rev-vdW-DF2 gives Cl at the Se position (site 2 of 4) in NbW3Se8 (niobium tungsten selenide) in Pmm2 (1 out of 16) a substitutional energy of 0.3 eV.

LDA predicts that As substituting for V in YVO4 in I41/amd (1 in 8) (remark: doubtful: it includes the strain energy of another functional's geometry) has a substitutional energy of 4.4 eV.